Task: estimate the DFT-HSE06 result for hydrogen interstitial close to the amorphous SiO2/amorphous InGaZnO4 interface (0.6 Å inside a-InGaZnO4 from interface 2, O coordination number 1 (q = +1) and 1 (q = -1)) (remark: one site in one model; shallow levels aren't counted; its depth differs with its charge).
Answer: stable defect charge from VBM to CBM of amorphous InGaZnO4 1 e